formula, case, method, remark, height of the middle anion above the metals' mean at s = 2.07 Å [Å], height of the middle anion above the metals' mean at s = 2.32 Å [Å], height of the middle anion above the metals' mean at s = 2.61 Å [Å]
"Al2Te3 (monolayer, structure type α-In2Se3)", "coherent P → −P switching at fixed lattice parameters, from the state with the 4-fold metal below and 6-fold above, s the all-atom path length", r2SCAN+rVV10, not checked against measurements, 0.13, 0.07, 0.00